## OH-terminated α-cristobalite SiO₂(101) with 4.9 single Si-OH groups per nm², loss peak (mostly the O-H stretch of weakly hydrogen-bonded OH bonded to Si; the lower in wavenumber of 2 such) in the infrared difference spectrum (after less before, reacting groups only, field normal to the surface, 20 cm-1 line width) of the step O-H* + Si(nPr)Cl3 → O-Si(nPr)Cl2* + HCl, 1.6 nm² cell
r²SCAN+rVV10 results
remark: such values missed their lab check in r2SCAN+rVV10; the product may have lower forms
harmonic vibrational wavenumber ν̃: 3697 cm⁻¹